Computed values

GeNb$_{2}$O$_{6}$ (C2/c), Nb-site Zr ($\mathrm{Zr_{Nb}}$); r2SCAN, against HSE06's band edges; defect's donor level, below the conduction-band bottom 1.87 eV; defect's deepest level, from the nearer band edge 0.86 eV; defect's acceptor level, above the valence-band top 0.86 eV; defect's classical barrier to capture 0.33 eV; peak energy of the acceptor's emission 1.05 eV
CdHg$_{2}$Te$_{2}$S (Cmc2$_{1}$), P at an interstitial site ($\mathrm{P_{i}}$); a hydrogen-like model (on r2SCAN+rVV10's band mass) (remark: a hydrogen-like estimate); defect's donor level, below the conduction-band bottom 0.00 eV
delta′-SrSiO$_{3}$, F at an interstitial site ($\mathrm{F_{i}}$); r2SCAN, against HSE06's band edges; defect's donor level, below the conduction-band bottom 4.81 eV; defect's acceptor level, above the valence-band top 1.70 eV; defect's deepest level, from the nearer band edge 1.70 eV
Ti$_{3}$Sr$_{2}$O$_{8}$ (C2/m), Ti-site Al ($\mathrm{Al_{Ti}}$); r2SCAN, against HSE06's band edges; defect's donor level, below the conduction-band bottom 3.32 eV; defect's deepest level, from the nearer band edge 1.17 eV; dopant acceptor level above the valence-band top 1.17 eV
GaCdSbTe (R3m), Na at an interstitial site ($\mathrm{Na_{i}}$); a hydrogen-like model (on r2SCAN+rVV10's band mass) (remark: a hydrogen-like estimate); defect's donor level, below the conduction-band bottom 0.00 eV; defect's deepest level, from the nearer band edge 0.00 eV
AgAsS (Pnma), As interstitial ($\mathrm{As_{i}}$); r2SCAN, against HSE06's band edges; defect's donor level, below the conduction-band bottom 0.48 eV; defect's acceptor level, above the valence-band top 0.45 eV; defect's deepest level, from the nearer band edge 0.15 eV
Sr2Hf3O8 (C2/m), interstitial Zn; r2SCAN, against HSE06's band edges; defect's donor level, below the conduction-band bottom 1.79 eV; defect's acceptor level, above the valence-band top 5.25 eV; defect's deepest level, from the nearer band edge 1.79 eV
K2NiF4-type ZrBa$_{2}$O$_{4}$, Li at an interstitial site ($\mathrm{Li_{i}}$); a hydrogen-like model (on r2SCAN's band mass) (remark: a hydrogen-like estimate); defect's donor level, below the conduction-band bottom 0.01 eV; defect's deepest level, from the nearer band edge 0.01 eV
Ca$_{3}$SbBO$_{3}$ (P6$_{3}$/mmc), Na at an interstitial site ($\mathrm{Na_{i}}$); r2SCAN, against HSE06's band edges; defect's donor level, below the conduction-band bottom 0.28 eV; defect's deepest level, from the nearer band edge 0.28 eV; defect's acceptor level, above the valence-band top 2.78 eV
Ta$_{7}$YO$_{19}$ (P$\bar{6}$c2), Cl at an interstitial site ($\mathrm{Cl_{i}}$); r2SCAN, against HSE06's band edges; defect's donor level, below the conduction-band bottom 2.83 eV; defect's deepest level, from the nearer band edge 1.96 eV; defect's acceptor level, above the valence-band top 1.96 eV
4H-SiC, Si-site S ($\mathrm{S_{Si}}$); r2SCAN, against HSE06's band edges; defect's donor level, below the conduction-band bottom 0.82 eV; defect's acceptor level, above the valence-band top 2.88 eV; defect's deepest level, from the nearer band edge 1.11 eV
Ge$_{2}$As$_{2}$Se$_{5}$ (P$\bar{3}$m1), C at an interstitial site ($\mathrm{C_{i}}$); r2SCAN+rVV10, against HSE06's band edges; defect's donor level, below the conduction-band bottom 0.61 eV; defect's acceptor level, above the valence-band top 0.14 eV; defect's deepest level, from the nearer band edge 0.14 eV
Ag3Cu3P2S8 (P1), Co on Ag's site; r2SCAN, against HSE06's band edges; defect's donor level, below the conduction-band bottom 1.39 eV; defect's acceptor level, above the valence-band top 2.23 eV; defect's deepest level, from the nearer band edge 0.95 eV
MgB$_{7}$ (Imma), B-site Pd ($\mathrm{Pd_{B}}$); r2SCAN, against HSE06's band edges; defect's donor level, below the conduction-band bottom 0.52 eV; defect's acceptor level, above the valence-band top 2.09 eV; defect's deepest level, from the nearer band edge 0.95 eV
hexagonal Dy$_{2}$O$_{3}$, Fe at an interstitial site ($\mathrm{Fe_{i}}$); r2SCAN, against HSE06's band edges (remark: 4f levels left out); defect's donor level, below the conduction-band bottom 1.22 eV; defect's deepest level, from the nearer band edge 2.52 eV
rutile SnO$_{2}$, N at an interstitial site ($\mathrm{N_{i}}$); r2SCAN, against HSE06's band edges; defect's donor level, below the conduction-band bottom 0.84 eV; defect's acceptor level, above the valence-band top 2.62 eV